First-principles data

C15 ZrFe2; SCAN; density of states within about 0.4 eV of the Fermi level 0.624 states/eV per atom; spin polarisation near the Fermi level -13.85 %; largest spin moment on one atom 2.166 μB; vs experimental value: ordered moment 1.56 μB (MgCu2 type, for Fe)